r2SCAN+rVV10 gives the band of the Si-O stretch of OH bonded to Si (mixed with the bend of OH bonded to Hf and Si; bend of OH bonded to Si; the higher in wavenumber of 2 such; one mode per cell) at the reacting site after the step Hf-O-H* + SiH3(NiPr2) → Hf-O-SiH3* + HNiPr2 (earlier: HfCl4 binds at O-H and loses Cl as HCl, then H2O replaces the grafted group's Cl with OH, releasing HCl (three times)) on hydroxylated (101) face of α-cristobalite SiO2 with 4.9 OH nm⁻² present as single silanols (1.6 nm² cell) (remark: such values missed their lab check in r2SCAN+rVV10; the product may have lower forms) a harmonic frequency ω of 993 1/cm.